Calculated properties

* rhombohedral Sc6F11(10-11) slab (R-3m): r2SCAN+rVV10 γ_surf 0.05 J/m²
* HgSbO3 (P-1): DFT-r2SCAN magnetization M 0.00 Bohr magnetons per atom
* NbN on nitride planes Al·Al·Al·Al·Ga·Ga·Ga·Ga·Ga·Ga on GaN at +0% strain, In in channel plane 2: PBE (remark: planes in order from the GaN) sheet density 6.93 10¹²/cm², average barrier height 1.07 eV, minimum intralayer buckling δ_min of the nitride planes 0.58 Å, 2D electron gas depth 3.95 Å, sub-band splitting 0.781 eV
* hexagonal CsIr3Ge5 (P6/mmm): r2SCAN+rVV10 density 8.49 g/cm³, energy relative to the most stable decomposition products 330 meV/atom, atomization energy per atom 4.89 eV/atom, density of states at the Fermi level 0.42 per eV per atom
* caesium silver indium chloride double perovskite: r2SCAN+rVV10 calculated electronic band gap 1.54 eV
* silicon (001) surface with an additional 2 nitrogen and 2 hydrogen atoms (geometry 86503f): PBEsol energy relative to the starting structure 0.42 eV
* NaSnF3 (R-3), (0001) surface: r2SCAN+rVV10 ionization energy (IE) calculated with a semilocal XC functional 5.47 eV, EA (semi-local DFT) 2.49 eV
* trigonal CuSb2Se4 (P-3m1): DFT-PBE ΔEf -0.21 eV/atom
* tetragonal NiThN2 (I4/mcm), neutral vacancy on the N sublattice: DFT-r2SCAN net magnetic moment of the vacancy supercell relative to the pristine supercell 0.00 Bohr magnetons
* Pt2Mo-type MoNi2 (Immm), (010) surface, no spin: DFT-r2SCAN γ_surf 2.86 J/m²
* orthorhombic K3TeCl (Pnma): r2SCAN+rVV10 ΔEf -1.60 eV/atom
* AlIn3Sb4 with −0.6% applied strain: golden rule with model ε(q) on k·p from HSE with spin-orbit coupling, exact exchange interpolated by composition log10 of the direct electron Auger coefficient Cn -29.17 cm⁶/s, log10 of the phononless hole Auger coefficient -28.64 cm⁶/s